Simulation summary

PBEsol predicts that Pr2Ag2O5 in C2/m, No. 12 has an atomic volume of 13.7 Å³ per atom. PBEsol gives Pt3AgCu8 in C2/m, No. 12 an atomic volume of 12.8 Å³ per atom.